Calculated properties

At the r2SCAN meta-GGA level, La2ZnSi (space group Imm2) shows a permittivity at 633 nm (ε1) of -2.5 and a permittivity at 633 nm (ε2) of 26. According to r2SCAN meta-GGA, Ti2NbGe6 (space group C222) has a permittivity at 633 nm (ε1) of 9.1 and a permittivity at 633 nm (ε2) of 28. According to r2SCAN meta-GGA, Li2Ta3N5 (space group C2/m) has a permittivity at 633 nm (ε1) of 2.0 and a permittivity at 633 nm (ε2) of 5.0. According to r2SCAN meta-GGA, Ni2MnGe (space group Cmcm) has a permittivity at 633 nm (ε1) of 1.5 and a permittivity at 633 nm (ε2) of 19. At the r2SCAN meta-GGA level, Hf3Ni2Si4 (space group C2/m) shows a permittivity at 633 nm (ε1) of 4.3 and a permittivity at 633 nm (ε2) of 21. At the r2SCAN meta-GGA level, Sc3Ru2Ag (space group P4/mmm) shows a permittivity at 633 nm (ε1) of -0.50 and a permittivity at 633 nm (ε2) of 13. At the r2SCAN meta-GGA level, Y2Zn2In3 (space group Cmcm) shows a permittivity at 633 nm (ε1) of 3.1 and a permittivity at 633 nm (ε2) of 29. At the r2SCAN meta-GGA level, Ba2Mg6PdZn (space group Fm-3m) shows a permittivity at 633 nm (ε1) of 0.20 and a permittivity at 633 nm (ε2) of 19. At the r2SCAN+rVV10 level, tellurium dihydride (H2Te) (space group P21/m) shows a permittivity at 633 nm (ε1) of -5.8 and a permittivity at 633 nm (ε2) of 0.98. At the r2SCAN meta-GGA level, Fe2Pt (space group Fd-3m) shows a permittivity at 633 nm (ε1) of 1.8 and a permittivity at 633 nm (ε2) of 23. At the r2SCAN meta-GGA level, LaRhPdGa2 (space group I-4m2) shows a permittivity at 633 nm (ε1) of -5.3 and a permittivity at 633 nm (ε2) of 16. According to r2SCAN meta-GGA, Au2ZnSb (space group R-3m) has a permittivity at 633 nm (ε1) of -25 and a permittivity at 633 nm (ε2) of 22. According to r2SCAN meta-GGA, Mg2Ag6In (space group P42/mnm) has a permittivity at 633 nm (ε1) of -14 and a permittivity at 633 nm (ε2) of 11. According to r2SCAN meta-GGA, HfNbIn2 (space group P4/mmm) has a permittivity at 633 nm (ε1) of 0.85 and a permittivity at 633 nm (ε2) of 17. At the r2SCAN meta-GGA level, YScSe2 (space group R3m) shows a permittivity at 633 nm (ε1) of -5.3 and a permittivity at 633 nm (ε2) of 6.5. According to r2SCAN+rVV10, CoNbTe2 (space group P21/c) has a permittivity at 633 nm (ε1) of 8.7 and a permittivity at 633 nm (ε2) of 14. At the r2SCAN meta-GGA level, Mo3As7 (space group Im-3m) shows a permittivity at 633 nm (ε1) of 24 and a permittivity at 633 nm (ε2) of 13. At the r2SCAN meta-GGA level, TiNbMoPd (space group P4mm) shows a permittivity at 633 nm (ε1) of 7.5 and a permittivity at 633 nm (ε2) of 34. According to r2SCAN meta-GGA, YCuSn (space group Pnma) has a permittivity at 633 nm (ε1) of 1.3 and a permittivity at 633 nm (ε2) of 19. According to r2SCAN meta-GGA, Nb4GaC2Sb (space group P-6m2) has a permittivity at 633 nm (ε1) of 0.79 and a permittivity at 633 nm (ε2) of 24. According to r2SCAN meta-GGA, Sr2Pt4Sn3Bi (space group P-4m2) has a permittivity at 633 nm (ε1) of -9.0 and a permittivity at 633 nm (ε2) of 14. According to r2SCAN meta-GGA, Ti6IrAu (space group Pm-3) has a permittivity at 633 nm (ε1) of -9.7 and a permittivity at 633 nm (ε2) of 24. According to r2SCAN meta-GGA, Mo2CoB2 (space group Immm) has a permittivity at 633 nm (ε1) of 2.2 and a permittivity at 633 nm (ε2) of 27. At the r2SCAN meta-GGA level, IrPd3In4 (space group P4/mmm) shows a permittivity at 633 nm (ε1) of -2.5 and a permittivity at 633 nm (ε2) of 9.7.